monoclinic ordered Hf0.5Ti0.5Te2 (space group C2/m) | r²SCAN+rVV10 (remark: doubtful: it includes the strain energy of another functional's geometry) | energy relative to the composition-weighted average of HfTe2 and TiTe2 in their P-3m1 forms: 11.53 meV atom⁻¹